According to transition-state theory on r2SCAN+rVV10, MoCl5 adsorbed on a full inhibitor layer of CF3C2H4SH (bound by CF3C2H4SH → C3H4SF3* + ½ H2; 5.6 per nm²) on clean TiN(100) (1.78 nm² supercell, gas pressure 10 Pa) (remark: not checked against measurements; with estimated vibrations) has a log10 of the equilibrium fractional coverage by the intact molecule at 400 °C, ignoring reactions of -11.2.
At the transition-state theory on optB88-vdW//r2SCAN+rVV10 level, ZrCl4 adsorbed on a full inhibitor layer of (dimethylamino)trimethylsilane (bound by SiMe3(NMe2) + H* → SiC3H9* + C2H7N; 2.5 per nm²) on a-HfO₂ (6.7 OH/nm²) (1.19 nm² supercell, gas pressure 10 Pa) (remark: not checked against measurements; one patch of a glass that a learned potential made; with estimated vibrations) shows a log10 of the equilibrium fractional coverage by the intact molecule at 250 °C, ignoring reactions of -4.1.
According to transition-state theory on optB88-vdW//r2SCAN+rVV10, MoF6 adsorbed on a full inhibitor layer of butanal (bound by butanal → C4H7O* + ½ H2; 5.9 per nm²) on bare Mo(110) slab (1.54 nm² supercell, gas pressure 10 Pa) (remark: not checked against measurements; each molecule is taken to wait as the bound ion; the adsorbed precursor is ionized, so this holds only at about one per cell; with estimated vibrations) has a log10 of the equilibrium fractional coverage by the intact molecule at 400 °C, ignoring reactions of -0.7.
According to transition-state theory on rev-vdW-DF2//r2SCAN+rVV10, WF6 adsorbed on a full inhibitor layer of acetic acid (bound by AcOH → C2H3O2* + ½ H2; 7.4 per nm²), less one molecule per cell, on bare W(110) slab (1.48 nm² supercell, gas pressure 10 Pa) (remark: not checked against measurements; the adsorbed precursor is ionized, so this holds only at about one per cell; with estimated vibrations) has a log10 of the equilibrium fractional coverage by the intact molecule at 400 °C, ignoring reactions of -5.1.